Simulation summary

Formula	Case	Theory	Remark	Result
(101) surface of α-cristobalite (SiO2) with 4.9 Cl nm⁻²	one impact of a neutral 25 eV Ar atom, incident along the normal, aimed at a point 0.1 Å from the highest Si atom, on a line that passes 0.79 Å from Cl 1.9 Å above the top and 0.10 Å from Si at the top, slab at 0 K, at the moment of the greatest force on the projectile	r²SCAN molecular dynamics	one trajectory, not a mean	force on the incident particle 29.2 eV/Å; d(projectile–nearest Cl) 1.73 Å; instantaneous penetration depth of the projectile from the topmost host atom (negative above it) -3.12 Å; projectile's kinetic energy 9.90 eV
baddeleyite-type hafnia	complex formed by Zr replacing Hf and Cu in an interstitial position, charge 0, spin 1/2, about C1 symmetry, nucleus: O with 3 Hf at 2.12 to 2.22 Å and 1 Zr at 2.32 Å, 2.32 Å from the atom with the most spin	r²SCAN on HSE06 geometries	this charge is never the stable one; in a test radical the isotropic part was over 25% off the all-electron value	Fermi contact hyperfine coupling a_iso of ¹⁷O -14.7 MHz; A_dip(¹⁷O) (A∥ = A_iso + 2A_dip) -6.86 MHz